Calculated properties

We ran WC on beta-molybdenum diboride (No. 166) (remark: doubtful: it includes the strain energy of another functional's geometry) and found that its formation energy is -0.5 eV/atom. Experimentally, MoB2 (phase not stated) has a formation enthalpy of -0.332 eV/atom (298 K).
When FeB-type zirconium monosilicide is calculated with MS-PBEl (remark: doubtful: it includes the strain energy of another functional's geometry), the formation energy is -0.9 eV/atom. As measured, it has a formation enthalpy of -37 kcal/mol, or -0.802 eV/atom (FeB type, 298 K).
When triclinic Al3Ga3N3P2As (No. 1) (2 + 2 superlattice) is calculated with SevenNet-0 (machine-learned potential), the formation energy is -0.4 eV/atom.
When cubic Rh3Co (No. 221) is calculated with DFT-PBEsol, the formation energy is 0.1 eV/atom.
When SrEuCa2Mg2P2As2 (Cm) (1 + 1 superlattice) is calculated with DFT-r2SCAN (remark: doubtful: it includes the strain energy of another functional's geometry), the formation energy is -1.3 eV/atom.
When monoclinic CoFe3PdNi (No. 6) is calculated with PET-OMat-S (machine-learned potential), the formation energy is 0.0 eV/atom.
We ran rVV10 on rhombohedral Ba4Pt2CuAu (No. 160) (2 + 2 superlattice) (remark: doubtful: it includes the strain energy of another functional's geometry) and found that its formation energy is -0.5 eV/atom.
When CoNiFeCu (Pmm2) (1 + 1 superlattice) is calculated with DFT-PBEsol, the formation energy is 0.1 eV/atom.
We ran DFT-PBEsol on tetragonal Ir4Co3Ni3 (No. 123) (1 + 1 superlattice) and found that its formation energy is 0.1 eV/atom.
We ran DFT-r2SCAN on tetragonal NiCu3 (No. 139) and found that its formation energy is 0.0 eV/atom.
We ran DFT-r2SCAN on trigonal NaCuBrI (No. 156) and found that its formation energy is -1.0 eV/atom.
We ran DFT-r2SCAN on monoclinic BaCaSTe (No. 11) and found that its formation energy is -2.2 eV/atom.
When triclinic ordered NiZr0.5Ti0.5 (No. 2) (4 + 4 superlattice) is calculated with DFT-PBEsol, the formation energy is -0.4 eV/atom.
When LaIrPdSb2 (P4/nmm) is calculated with DFT-HSE06 (remark: doubtful: it includes the strain energy of another functional's geometry), the formation energy is -1.1 eV/atom.
When trigonal MgZnPd6Cu4 (No. 164) (2 + 2 superlattice) is calculated with MS-B86bl (remark: doubtful: it includes the strain energy of another functional's geometry), the formation energy is -0.3 eV/atom.
When MnP-type PdGe (Pnma) is calculated with r2SCAN+SOC, the formation energy is -0.4 eV/atom.